First-principles data

DFT-LDA run on Pca2₁ Hf0.5Zr0.5O2 with Y on 6.25% and P on 6.25% of the cation sites, zero stress, single Hf14Zr14Y2P2O64 SQS, homogeneous polarization switching via Pbcm, O ions crossing the cation planes (remark: the same calculation in r2SCAN+rVV10 missed its lab check; real films switch at far lower fields) finished: intrinsic coercive field from the path's steepest slope (forward) = 26.6 MV/cm, intrinsic coercive field from the path's steepest slope (backward) = 30.9 MV/cm